Simulation summary

Formula  Space group  System  Method  Remark  Result
MgMn2F6  R-3  (0001) surface, 10.1 Å film  PBEsol+U+SOC  -  ionization energy 7.46 eV
Au5Sn  R32  Ga substituting for Au (next to 10 Au and 2 Sn), 20% Ga  HISS  -  near-Fermi-level density of states (DOS, window half-width ≈ 0.4 eV) 0.229 states/eV per atom
Mg2ZnBN3  P63/mmc  Li substituting for Zn, 1 in 6  PBEsol  doubtful  theoretical widest gap in the density of states around E_F 0.892 eV
Sc3Ru3BP2  P-62m  (10-10) surface, 16.9 Å film  HSE06  -  near-Fermi-level density of states (DOS, window half-width ≈ 0.2 eV) 0.264 states/eV per atom
ordered Cd₀.₂₅Hg₀.₅Zn₀.₂₅S (100)  #121  t_film = 5.7 Å  r2SCAN  -  electron affinity 4.86 eV
Sr₃Fe₂SnO₉  #164  -  r2SCAN  -  volume per atom 12.0 Å^3/atom
D019 Fe₃Ge (101̄1)  -  t_film = 12.0 Å  PBEsol  -  mean NN distance 2.434 Å; slab thickness between the outermost nuclei 11.13 Å; separation of the closest pair of atoms 2.356 Å
SrTeO₄ (001)  #13  t_film = 10.6 Å  HSE06  -  theoretical minimum direct energy gap 3.955 eV
TiIrSi  #62  Li_Ti defect, 1/8 substitution  r2SCAN  -  lattice constant a 6.224 Å; lattice constant b 3.879 Å; cell parameter along the c axis 7.183 Å; average bond length at the dopant site (11 nearest neighbors) 2.799 Å; ΔV_atom/V_atom -0.034 %
TiV₅ (100)  #65  t_film = 4.3 Å  optB88-vdW  -  near-Fermi-level density of states (DOS, window half-width ≈ 0.2 eV) 1.107 states/eV per atom
Zr3NbTe8  R-3m  sheet, 2 layers  rVV10  doubtful  near-Fermi-level density of states (DOS, window half-width ≈ 0.2 eV) 0.309 states/eV per atom
ordered Cd₀.₂Zn₀.₈O (100)  #82  t_film = 3.7 Å  HSE03  -  electron affinity 4.49 eV
Sc₆Ag₅Sn  #71  -  r2SCAN  -  near-Fermi-level density of states (DOS, window half-width ≈ 0.4 eV) 0.851 states/eV per atom
Rh₅SiGe₂  #26  -  MACE-MPA-0 (machine-learned potential)  -  compression modulus 198 GPa
PtCu₃  #221  Mo_Cu defect, 1/24 substitution  PBEsol  -  energy of substitution 0.54 eV
Hg4Ag5  I4/mmm  -  r2SCAN  -  volume per atom 19.6 Å^3/atom
NbCrNi₁₄  #123  neutral V_Ni defect (site 3 of 5), 32-atom host supercell  PBEsol  -  mean radial displacement of the defect's first coordination shell (positive outward) -0.018 Å; greatest distance moved by any host atom 0.024 Å
Y₃Sn₇ (100)  #65  t_film = 4.4 Å  r2SCAN  -  γ_surf 0.76 J/m2
Nb2CuSi2  Immm  (100) surface, 3.7 Å film  r²SCAN+SOC  -  near-Fermi-level density of states (DOS, window half-width ≈ 0.2 eV) 0.948 states/eV per atom
EuHBr (100)  #129  t_film = 10.1 Å  TASK  -  electron affinity 0.63 eV
PtPd₉Bi₂  #123  neutral V_Bi defect, 24-atom host supercell  SCAN+rVV10  -  near-Fermi-level density of states (DOS, window half-width ≈ 0.4 eV) 1.134 states/eV per atom
Pb₄SnSe₂Te₃  #8  -  HSE06  -  separation of the closest pair of atoms 2.940 Å
MnVSb₂O₈ (100)  #65  t_film = 9.7 Å  HSE06  -  theoretical bandgap 0.00 eV
ZrMoSi  #62  -  r2SCAN  -  lattice constant a 6.986 Å; lattice constant b 3.523 Å; cell parameter along the c axis 8.219 Å; D_calc 7.068 g/cm3; mean NN distance 2.599 Å; separation of the closest pair of atoms 2.523 Å